Calculated properties

Mg₆SSe₅ (R3, no. 146)
functional: GGA-PBEsol
hole mass (harmonic mean over directions): 0.571 m_e
shear modulus (Hill average): 14.95 GPa
Young's modulus (Hill average): 40.70 GPa
elastic constant C11: 71.00 GPa
elastic constant C12: 42.00 GPa

LiGaOTe (P3m1, no. 156)
functional: GGA-PBE
formation energy: -0.8 eV/atom